[HISS] ScV4Ru5 in P4/mmm, (110) facet, d_slab = 6.4 Å (remark: doubtful: it includes the strain energy of another functional's geometry): surface energy γ = 2.5 J/m^2
[PBEsol+DMFT] chalcopyrite ZnSiAs2, silicon-site nickel (NiSi), 1 out of 10: maximum long-time d-shell magnetic moment in the paramagnetic phase = 0.077 μB, instantaneous d-shell moment (maximum over sites) = 0.842 μB
[SCAN+rVV10] K2RuBr6 in Fm-3m: density of states within about 0.4 eV of the Fermi energy = 0.406 states/eV per atom, degree of spin polarisation around E_F = -99.49 %, largest atomic spin magnetic moment = 1.418 μB
[r2SCAN] plumboselite (Pb3SeO5) in Cmc2_1, selenium-site indium (InSe), 1 out of 4: net spin magnetic moment per cell = 1 μB, largest atomic spin magnetic moment = 0.296 μB
[LAK] InAl5As6 in C2, neutral arsenic-on-indium antisite defect (AsIn), relative to the pure elements, supercell of 48 atoms (remark: doubtful: it includes the strain energy of another functional's geometry): formation energy = 2.2 eV
[r2SCAN] Fe5Co3B4 in Cm: lattice parameter a = 7.130 Å, b-axis length = 4.189 Å, c lattice constant = 7.169 Å
[PBEsol+DMFT] MgRh3In2 in Cmmm: theoretical energy gap = 0.0 eV
[LDA] NiAgCu2Al6 in Cm, neutral aluminum monovacancy (VAl) (site 5 of 6), 30-atom simulation cell: density of states within about 0.4 eV of the Fermi energy = 0.230 states/eV per atom
[r2SCAN] Pt2Pd in I4/mmm: density of states within about 0.4 eV of the Fermi energy = 1.503 states/eV per atom
[MACE-MPA-0 (machine-learned potential)] TiP4 in C2/c: cell volume per atom = 17 Å³ per atom
[HSE06] In6Sn in R-3, tin-site aluminum (AlSn), 1 out of 5 (remark: doubtful: it includes the strain energy of another functional's geometry): substitution energy E_sub = 0.3 eV
[PBEsol] Sc3AuIn2 in P4/mmm, Sn substituting for In, 1 in 8: density of states within about 0.4 eV of the Fermi energy = 0.866 states/eV per atom
[OFR2] La2Pd3CuAl4 in P-4m2, palladium-site lithium (LiPd) (4-fold site), 1 out of 12: density of states within about 0.4 eV of the Fermi energy = 0.717 states/eV per atom
[PET-OMat-S (machine-learned potential)] Fe5Sb4 in I4/m, (110) surface, 19.6 Å film: surface energy γ = 0.4 J/m^2
[PBEsol] Co7Ga3 in C2/m, (100) surface, 11.3 Å film (remark: doubtful: the cells may differ in a second way, such as a distortion that only some of them made, so their differences needn't come from the stated change): E_vac − E_F = 4.7 eV
[PET-OMat-S (machine-learned potential)] GaGe2Bi in I-42d: Voigt–Reuss–Hill shear modulus = 24.43 GPa, isotropic Young's modulus in the Voigt–Reuss–Hill (VRH) scheme = 61.16 GPa, single-crystal elastic constant C11 = 61.32 GPa, single-crystal elastic constant C12 = 30.22 GPa, single-crystal elastic constant C13 = 29.58 GPa, single-crystal elastic constant C33 = 68.22 GPa
[r2SCAN+D3(BJ)-ATM] ordered MgS0.25Te0.75 in Pmn2_1, magnesium-site gold (AuMg) (site 3 of 3), 1 out of 16: theoretical largest gap near E_F = 2.198 eV, theoretical E_LUMO − E_HOMO = 0.373 eV
[PBEsol] Sr2RhPt3Si4 in P-4m2, strontium-site europium (EuSr), 1 out of 8: lattice parameter a = 4.174 Å, c lattice constant = 10.10 Å, doped-site bond distance d_avg, averaged over the 16 nearest neighbours = 3.223 Å, change in cell volume per atom = -0.454 %
[r2SCAN] RaCd2P2 in I4/mmm, neutral phosphorus monovacancy (VP), 25-atom simulation cell (remark: doubtful: the moment doesn't fit the electron count, so bands are partly filled on this k-mesh): net spin magnetic moment per cell = 0.852 μB, largest atomic spin magnetic moment = 0.031 μB
[PBEsol] Ti3AuH3 in Pm-3n, titanium-site bismuth (BiTi), 1 out of 12: substitution energy E_sub = 2.7 eV
[WC] SrAl2Ge2 in Fmmm: density of states within about 0.4 eV of the Fermi energy = 0.245 states/eV per atom
[r2SCAN+rVV10+SOC] Ca2Pd2Bi in P4/mbm, (100) facet, d_slab = 7.8 Å: surface energy γ = 1.0 J/m^2
[HSE06] Ge4Si3 in I-4m2, neutral silicon monovacancy (VSi) (site 3 of 3), 28-atom simulation cell: theoretical E_LUMO − E_HOMO = 0.000 eV
[r2SCAN] La3Fe2B2N3 in I4/mmm, (100) facet, d_slab = 7.3 Å: E_vac − E_F = 2.6 eV
[HSE12s] MgRh2 in Fd-3m, magnesium-site calcium (CaMg), 1 out of 8: density of states within about 0.4 eV of the Fermi energy = 0.536 states/eV per atom
[r2SCAN] PdAg in P-6m2, neutral silver-on-palladium antisite defect (AgPd), 36-site supercell, μ_Pd at the Pd-rich limit: formation energy = 0.1 eV
[optPBE-vdW] CaCo2As2 in P4/nmm, (100) facet, d_slab = 4.0 Å: E_vac − E_F = 3.9 eV
[DSH] LaAlB2O6 in R-3, oxygen-site sulfur (SO), x_S = 16.7%: theoretical largest gap near E_F = 6.794 eV, theoretical E_LUMO − E_HOMO = 6.794 eV
[PBEsol] ordered Sn0.125Ge0.75Si0.125 in Cm, neutral silicon monovacancy (VSi), relative to the pure elements, supercell of 32 atoms: formation energy = 1.3 eV
[PBEsol] Pt2In3 in P-3m1, Ni substituting for In (11-fold site), 1 in 18 (remark: doubtful): substitution energy E_sub = 1.4 eV
[r2SCAN] Ti8ZnSb2 in C2/m: cell volume per atom = 18 Å³ per atom
[LDA] monoclinic V6C5 in C2/m, neutral nitrogen at an interstitial site (N_i), 33-atom simulation cell: density of states within about 0.4 eV of the Fermi energy = 0.526 states/eV per atom